Simulation summary

| Compound | Symmetry | Case | Functional | Remark | Result |
|---|---|---|---|---|---|
| Au7Zn | Fm-3m | In substituting for Zn, 1 in 4 | HSEsol | - | average DOS within approximately ±0.4 eV of the Fermi level 0.259 states/eV per atom |
| Pd₂Co₄Fe₂Mn | P3m1, trigonal | substitutional nickel on the palladium site (NiPd) (site 2 of 2), 12.5% Ni | MS-PBEl | - | average DOS within approximately ±0.4 eV of the Fermi level 0.785 states/eV per atom; spin polarization around the Fermi energy -54.20 %; net magnetic moment of the simulation cell (spin only) 69.6 μB; largest atomic spin magnetic moment 3.431 μB |
| PtSnTaS₆ | - | neutral sulfur vacancy (VS) (next to 1 Pt and 2 Sn) in a sheet, 27-atom cell | HSE06 | - | average DOS within approximately ±0.4 eV of the Fermi level 0.207 states/eV per atom |
| CrV₄Ti | C2/m, monoclinic | neutral titanium vacancy (Vac_{Ti}), 24-atom cell | PBEsol | - | average DOS within approximately ±0.4 eV of the Fermi level 1.504 states/eV per atom |
| Sc₅Te₈ | C2/m, monoclinic | neutral tellurium vacancy (VTe) (site 2 of 3), 26-atom cell | HSE06 | - | average DOS within approximately ±0.4 eV of the Fermi level 0.006 states/eV per atom |
| AlPd₁₂Sc₃ | P4/mmm, tetragonal | substitutional copper on the palladium site (CuPd) (site 2 of 5), 1 in 24 | PBEsol | - | average DOS within approximately ±0.4 eV of the Fermi level 0.638 states/eV per atom |
| Sn₂NbTe₄Se₂ | C2/m, monoclinic | - | r2SCAN | - | average DOS within approximately ±0.4 eV of the Fermi level 0.401 states/eV per atom |
| Sc2Cu4AlGa5 | Cmmm | - | r2SCAN | - | average DOS within approximately ±0.4 eV of the Fermi level 0.277 states/eV per atom |
| SnHfTi₂S₈ | P-1, triclinic | - | BEEF-vdW | - | average DOS within approximately ±0.4 eV of the Fermi level 0.160 states/eV per atom |
| Ti₂Hf₂S₅Se₃ | Pm, monoclinic | neutral copper in an interstitial position (Cuᵢ), 24-atom cell | rVV10 | - | average DOS within approximately ±0.4 eV of the Fermi level 0.412 states/eV per atom |
| Ir₂La₅O₁₂ | C2/m, monoclinic | neutral oxygen vacancy (VO) (site 1 of 4), 38-atom cell | HSE06 | doubtful: the average over energy may be far from the value at the Fermi level itself, and can even change the other way | average DOS within approximately ±0.4 eV of the Fermi level 0.186 states/eV per atom |
| MoZr₂Ge₂ | P4/mbm, tetragonal | substitutional titanium on the zirconium site (TiZr), 1 in 12 | r²SCAN+SOC | - | average DOS within approximately ±0.4 eV of the Fermi level 0.355 states/eV per atom |
| L12 Pt3In | Pm-3m | - | optB86b-vdW | - | average DOS within approximately ±0.4 eV of the Fermi level 0.711 states/eV per atom |
| Nb3Ni | Pm-3n | Co substituting for Ni, 1 in 8 | PBEsol | - | average DOS within approximately ±0.4 eV of the Fermi level 1.119 states/eV per atom |
| Pt₆VTi | P4/mmm, tetragonal | substitutional gold on the platinum site (Au_{Pt}) (next to 8 Pt and 4 V), 1 in 24 | PBEsol | - | average DOS within approximately ±0.4 eV of the Fermi level 0.838 states/eV per atom; spin polarization around the Fermi energy 58.36 %; net magnetic moment of the simulation cell (spin only) 6.101 μB; largest atomic spin magnetic moment 1.520 μB |
| CuAg₂ | P-3m1, trigonal | substitutional lithium on the silver site (LiAg) (site 1 of 3), 1 in 24 | HSE12 | - | average DOS within approximately ±0.4 eV of the Fermi level 0.217 states/eV per atom |
| ZrHfCTe | P-3m1, trigonal | substitutional tungsten on the hafnium site (WHf), 1 in 8 | PBEsol | - | average DOS within approximately ±0.4 eV of the Fermi level 0.292 states/eV per atom |
| SrPdMnGe2 | I-4m2 | neutral Pd vacancy, 25-atom cell | r2SCAN | - | average DOS within approximately ±0.4 eV of the Fermi level 0.452 states/eV per atom; spin polarization around the Fermi energy 15.62 %; net magnetic moment of the simulation cell (spin only) 18.09 μB; largest atomic spin magnetic moment 3.920 μB |
| Pd₃Co₅ | R3m, rhombohedral | substitutional copper on the cobalt site (CuCo) (site 3 of 5), 20% Cu | PBEsol | - | average DOS within approximately ±0.4 eV of the Fermi level 1.064 states/eV per atom; spin polarization around the Fermi energy -62.79 %; net magnetic moment of the simulation cell (spin only) 8.006 μB; largest atomic spin magnetic moment 1.946 μB |
| MgAgCu | P4/nmm | Au substituting for Cu, 1 in 8 | PBEsol | - | average DOS within approximately ±0.4 eV of the Fermi level 0.308 states/eV per atom |
| ruthenium monoboride (RuB) | Immm, orthorhombic | substitutional iron on the ruthenium site (FeRu), 12.5% Fe | r2SCAN | - | average DOS within approximately ±0.4 eV of the Fermi level 0.341 states/eV per atom |
| La3Al4Ge2 | C2/m | Bi substituting for Ge, 1 in 6 | HSE06 | - | average DOS within approximately ±0.4 eV of the Fermi level 0.260 states/eV per atom |
| Zn2Al3 | P-3m1 | - | vdW-DF-cx | - | average DOS within approximately ±0.4 eV of the Fermi level 0.363 states/eV per atom |
| Ca2CoNi3As4 | C222 | Mn substituting for Ni (4-fold site), 1 in 9 | r2SCAN | - | average DOS within approximately ±0.4 eV of the Fermi level 0.404 states/eV per atom; spin polarization around the Fermi energy -4.98 %; net magnetic moment of the simulation cell (spin only) 9.559 μB; largest atomic spin magnetic moment 3.928 μB |
| perovskite OsNaO₃ | - | (100) surface plane, 5.4 Å film | r2SCAN | - | average DOS within approximately ±0.4 eV of the Fermi level 0.593 states/eV per atom |
| AlInLa | P31m, trigonal | neutral aluminum self-interstitial (Alᵢ), 27-atom cell | r²SCAN+SOC | doubtful: the cells may differ in a second way, such as a distortion that only some of them made, so their differences needn't come from the stated change | average DOS within approximately ±0.4 eV of the Fermi level 0.414 states/eV per atom |
| Yb₂CN₂O₂ | P-3m1, trigonal | substitutional sulfur on the nitrogen site (SN), 1 in 8 | rVV10 | - | average DOS within approximately ±0.4 eV of the Fermi level 0.303 states/eV per atom |
| Al₃Ni₂Ti | P4/mmm, tetragonal | substitutional molybdenum on the titanium site (MoTi), 1 in 4 | PBEsol | - | average DOS within approximately ±0.4 eV of the Fermi level 0.509 states/eV per atom |
| AlY₂LaC | P2/m, monoclinic | - | mBEEF | - | average DOS within approximately ±0.4 eV of the Fermi level 0.426 states/eV per atom |
| SnInAg₅ | P4/mmm, tetragonal | substitutional antimony on the tin site (SbSn), 1 in 4 | SCAN+rVV10 | - | average DOS within approximately ±0.4 eV of the Fermi level 0.335 states/eV per atom |
| YScAgHg3 | P1 | - | r2SCAN | doubtful: the cells may differ in a second way, such as a distortion that only some of them made, so their differences needn't come from the stated change | average DOS within approximately ±0.4 eV of the Fermi level 0.465 states/eV per atom |
| TiNb2Ge6 | C222 | - | HSE06 | - | average DOS within approximately ±0.4 eV of the Fermi level 0.254 states/eV per atom |